- InCdAgS₃ [Cm]: HSE06 shortest interatomic distance d_min 2.424 Å
- Ta2PdSe6 [C2/m]: r2SCAN-L electronic density of states near the Fermi level (within about 0.4 eV) 0.164 states/eV per atom
- InNiY [P31m], Ti on the Y site (Ti_Y), sublattice concentration 1/9: HSE03 electronic density of states near the Fermi level (within about 0.4 eV) 0.551 states/eV per atom
- (100)-oriented Zr₆C₂N surface [P4₂/mnm], 10.8 Å thick layer: r2SCAN surface energy 2.42 J/m²